DFT results

TaHfSi in #62 was studied in MACE-MPA-0 (machine-learned potential), where its ΔHf equals -0.70 eV per atom.
Hf₂Si₂PI in #99 was studied in PET-OMat-S (machine-learned potential), where its c44 equals 50.47 GPa.
Within DFT-r2SCAN, NbVC₂ in #187 is found to have an a-axis lattice constant of 3.035 Å, a cell length c of 5.057 Å, a theoretical density of 6.911 g/cm³ and a ⟨dNN⟩ of 2.132 Å.
An ultrathin sheet of ordered InSe₀.₇₅S₀.₂₅ (+2.4% biaxial strain in its plane) was studied in SCAN, where its calculated band gap equals 1.46 eV.
An ultrathin sheet of WSSe (+0.75% biaxial strain in its plane) was studied in DFT-PBE (remark: doubtful), where its ionization energy equals 5.72 eV.
Within DFT-PBE, Sn₂Cd₄SiGeO₁₂ in #148 is found to have a ΔHf of -1.46 eV per atom.
InAlPAs in P3m1 was studied in GFN1-xTB (tight binding) (remark: without LO-TO splitting), where its highest-frequency Γ mode without LO–TO splitting equals 385 cm^-1.
Cu₇Ag₂Ni₃ in #115 was studied in DFT-PBEsol, where its average volume per atom equals 11.9 Å3/atom.
ZrHfSi₂O₈ in #47 (on the lattice of HfTiSi2O8) was studied in DFT-HSE06, where its calculated lowest direct band-gap energy E_dir equals 3.628 eV.
Within DFT-PBEsol, an ultrathin sheet of ordered MoS₀.₅Se₁.₅ (+3.2% uniaxial strain along a shortest lattice vector, other dimensions held) is found to have a strain energy per atom of 10.64 meV per atom and a σ2D (uniaxial, tensile positive) of 3.494 N/m.
Within PBE+D3(BJ), PtTiHfSe₆ in #156 (+3% biaxial strain in the (0001) plane) is found to have an a-axis lattice constant of 3.770 Å, a cell length c of 16.58 Å, a theoretical density of 7.284 g/cm³, a ⟨dNN⟩ of 2.603 Å, a shortest Pt–neighbor distance in the first coordination shell of 2.523 Å and a longest center-to-vertex distance in the Pt coordination polyhedron of 2.525 Å.
TiZrHf₂Se₈ in #121 was studied in DFT-PBE, where its average volume per atom equals 23.9 Å3/atom.
cubic perovskite CdCsF₃ in #221 (-2% biaxial strain in the (001) plane) was studied in DFT-r2SCAN (remark: doubtful), where its reciprocal of the direction-averaged inverse hole effective mass equals 1.006 mₑ.
Within HSE06@PBE, AlGa₂InO₆ in #146 is found to have a calculated band gap of 4.04 eV.
In experiments on LaTiO3 (phase not stated), the saturation moment per atom is 0.0014 μB (4.2 K, weak ferromagnet). Within DFT-PBE, LaTiO₃ in #148 is found to have a total magnetic moment per atom of 0.20 Bohr magnetons per atom.
Experimentally, unstrained NaBr (Fm-3m) has an electronic permittivity of 2.59 and a refractive index of 1.641 (at 589 nm, 298 K). Within DFT-PBE, B1 NaBr (-1.5% biaxial strain in the (111) plane) is found to have a lowest Γ-point phonon frequency excluding acoustic modes (imaginary reported as negative) of 129.0 cm^-1, a one-third of the trace of the high-frequency dielectric tensor of 2.855, a long-wavelength refractive index n∞ averaged over polarisation directions of 1.690 and a linear birefringence (e-ray index minus o-ray index) of 0.003.
Within DFT-PBE, Pd₂CoMn in #47 (+1% uniaxial strain along [001]) is found to have an average volume per atom of 14.2 Å3/atom.
Within DFT (LDA), ordered Mg₀.₅Cd₀.₅Se in #160 (remark: without LO-TO splitting) is found to have a highest-frequency Γ mode without LO–TO splitting of 286 cm^-1.
Within DFT (LDA), MnS in #166 is found to have a calculated band gap of 0.27 eV.
Within optB88-vdW, ordered Sc₀.₅Ga₀.₅N in #123 (+1.6% uniaxial strain along [110]) is found to have a strain energy per atom of 2.166 meV per atom and an axial stress under uniaxial loading (tensile positive) of 4.141 GPa.
Ti₂Sc₂O₇ in #12 (+1.5% uniaxial strain along [100]) was studied in GW (G₀W₀@PBE), where its calculated band gap equals 5.78 eV.
Al₂TlCSb in #99 was studied in DFT-PBEsol, where its calculated band gap equals 0.00 eV.
Within DFT-PBEsol, VNbO₅ in #8 is found to have a shortest Nb–neighbor distance in the first coordination shell of 1.784 Å and a longest center-to-vertex distance in the Nb coordination polyhedron of 2.197 Å.
Within DFT-PBE, cubic NbSrO₃ (+1% biaxial strain in the (001) plane) is found to have a theoretical density of 5.586 g/cm³, a ⟨dNN⟩ of 2.203 Å, a shortest Sr–neighbor distance in the first coordination shell of 2.878 Å, a longest center-to-vertex distance in the Sr coordination polyhedron of 2.901 Å and a strain perpendicular to the (001) plane of -0.612 %.